Computed values

hexagonal KCaCO3F [P-6m2, #187], (11-20) facet, film 5.2 angstroms in thickness by r2SCAN meta-GGA → electron affinity 1.25 eV
monoclinic barium strontium aluminum arsenide (BaSrAl2As2) [Pm, #6], neutral Al-site vacancy (VAl) (site 1 of 2), 24-site supercell by GGA-PBE → computed gap between filled and empty levels 0.000 eV
CsCl-type IrAl, neutral Al-on-Ir antisite defect (AlIr), 32-site supercell by RPBE (remark: doubtful) → density of states within about 0.4 eV of the Fermi level 0.253 states/eV per atom
monoclinic As2O3 [P21/c, #14], free-standing 2D crystal, 1 ML by HSE06@PBE → electron affinity 1.85 eV